zinc-blende AlAs (F-43m), interstitial B by DD-RSH-CAM (remark: the guest may have taken a host atom's site) -> distance from the B atom to its nearest neighbour, As (charge +3) 2.15 Å
alpha-As2Te3 (C2/m), point defect B_Te, 4i Wyckoff site, 3 As neighbours, mean distance 2.80 Å by r2SCAN+rVV10 (remark: this charge state isn't settled) -> distance from the B atom to its nearest neighbour, As (charge +3) 2.03 Å, displacement of the B atom from the lattice site (charge +3) 2.63 Å, distance from the B atom to its nearest neighbour, As (charge +1) 2.03 Å, displacement of the B atom from the lattice site (charge +1) 2.49 Å